titanium disilicide (Fddd, No. 70), point defect Ta<sub>Si</sub>, a < b < c
functional: DFT (PBEsol)
remark: not checked against measurements
formation energy relative to that of Ta's most stable site (extreme Ti-rich limit, where a native defect costs no energy): 0.52 eV
formation energy relative to that of Ta's most stable site (extreme Si-rich limit, where a native defect costs no energy): 5.81 eV
formation energy relative to that of Ta's most stable site (chemical potentials midway between their two extremes): 3.17 eV

moly disilicide (I4/mmm, No. 139), point defect Ta<sub>Si</sub>
functional: RPBE
remark: not checked against measurements
formation energy relative to that of Ta's most stable site (extreme Mo-rich limit, where a native defect costs no energy): 0.00 eV
formation energy relative to that of Ta's most stable site (extreme Si-rich limit, where a native defect costs no energy): 6.52 eV
formation energy relative to that of Ta's most stable site (chemical potentials midway between their two extremes): 2.50 eV